First-principles data

Calculations on a lone Bi atom on free-standing trigonal-prismatic (1H) monolayer MoS2 with two O replacing the stacked S pair of one column with rev-vdW-DF2 on r2SCAN+rVV10 geometries (remark: the same calculation in r2SCAN+rVV10 missed its lab check) yield a binding energy (at its deepest site, against the free atom, positive if bound) of 0.49 eV, an energy relative to the free atom (at the transition state for passing through) of 6.47 eV, an energy relative to an adatom on the pristine sheet (at its deepest site) of -0.09 eV and an energy relative to an adatom on the pristine sheet (at the transition state for passing through) of 6.87 eV.
With r2SCAN+rVV10, we obtain for the reaction O-H* + MoOCl4 → O-MoOCl3* + HCl on α-cristobalite SiO2(101) slab terminated by single silanols at a coverage of 4.9 nm⁻² (1.63 nm² periodic slab model) a H-Cl distance at the transition state (a bond that the reaction forms) of 1.54 Å, a Mo-O distance at the transition state (a bond that the reaction forms) of 2.05 Å, a O-H distance at the transition state (a bond that the reaction breaks) of 1.24 Å, a Mo-Cl distance at the transition state (a bond that the reaction breaks) of 2.88 Å, a lower bound on the transition state's imaginary frequency of 685 cm-1 and a zero-point correction to the transition-state energy (relative to the separated reactants) of -0.13 eV.
Calculations on the product complex of the gas-phase silylation Ir(Me-amd)(CO)2 + SiH4 → Ir(SiH3)(CO)2 + HMe-amd (singlet; HMe-amd: N,N'-dimethylacetamidine, Me-amd: N,N'-dimethylacetamidinate) with PW6B95-D3(BJ)//ωB97X-D3(BJ) (remark: not checked against measurements) yield an enthalpy at 298 K relative to the separated reactants of -58.2 kJ/mol.
Calculations on the reaction HCl* + O* → OH* + Cl* on Al-terminated γ-TiAl(110) with harmonic transition-state theory on RPBE//rev-vdW-DF2 (remark: a lower minimum than the products' lies just after the saddle) yield a log10 of the backward rate constant in s⁻¹ (300 °C, per site at unit coverages) of 8.8.